Computed values

When the reaction Hf(NH)I* → HfI* + NH* on Hf/N-terminated HfN(100) is calculated with harmonic transition-state theory on r2SCAN+rVV10//rev-vdW-DF2 (remark: the same calculation in rev-vdW-DF2 missed its lab check on barriers; the saddle is mainly another motion than the bond's breaking), the log10 of the forward rate constant in s⁻¹ at 200 °C is -17.8, the log10 of the forward rate constant in s⁻¹ at 300 °C is -12.6, the log10 of the forward rate constant in s⁻¹ at 400 °C is -8.9 and the log10 of the backward rate constant in site⁻¹ s⁻¹ at 300 °C and unit coverages is 6.8.

We ran rev-vdW-DF2 on an ordered monolayer of the carboxylic acid C11H5F17O2 (R-COOH → RCOO* + H*, R = 1H,1H,2H,2H-perfluorodecyl, H* on a surface anion) on pristine (101̄0) surface of wurtzite ZnO (2.98 molecules per nm², 1 per cell) (remark: this kind of calculation missed its lab check) and found that its ML thickness (top atom of uncoated substrate to top atom of film, leaving out H) is 12.8 angstrom.

When an ordered monolayer of the phosphonic acid C12H24F3O3P (R-PO(OH)2 → RPO3H* + H*, R = 12,12,12-trifluorododecyl, H* on a surface anion) on bare rutile SnO2(110) (3.11 molecules per nm², 2 per cell) is calculated with optB88-vdW on rev-vdW-DF2 geometries (remark: this kind of calculation missed its lab check; sensitive to the slab's thickness; such changes were mostly too negative; a proton has passed between the heads, so the equation gives their average form), the work function shift ΔΦ on coating (vacuum-level step, excluding band bending) is -0.76 eV.

We ran binary-encounter-Bethe (BEB) theory on G0W0 levels//ωB97X-D3(BJ) on gaseous Co(EtCp) (name: (ethylcyclopentadienyl)cobalt) (remark: not checked against measurements) and found that its total electron-impact ionization cross section at 8 eV is 0.299 Å², its total electron-impact ionization cross section at 10 eV is 1.23 Å², its total electron-impact ionization cross section at 12 eV is 2.27 Å², its total electron-impact ionization cross section at 15 eV is 4.78 Å², its total electron-impact ionization cross section at 20 eV is 9.46 Å² and its total electron-impact ionization cross section at 30 eV is 16.3 Å².